| crystal | system | functional | remark | result |
|---|---|---|---|---|
| one Cu atom on free-standing monolayer h-BN with a single B vacancy, at 6% biaxial tension | - | r2SCAN+rVV10 | this method missed its lab check | −ΔE_ads at the most stable site, relative to the free atom 6.90 eV; energy at the penetration transition state, referenced to the free atom -6.68 eV; energy at the most stable site relative to bulk Cu -2.76 eV; E_f of the penetration transition state (μ_Cu = bulk Cu) -2.55 eV; energy at the most stable site relative to an adatom on the pristine sheet -6.18 eV; energy relative to an adatom on the pristine sheet at the transition state for passing through -5.96 eV |
| B at the Σ11 (113)[1-10] symmetric tilt grain boundary in fcc Rh | most stable interstitial site, one solute atom per 0.84 nm² | r2SCAN | this method missed its lab check | solute binding energy relative to an interstitial site in bulk Rh, negative if bound -0.84 eV |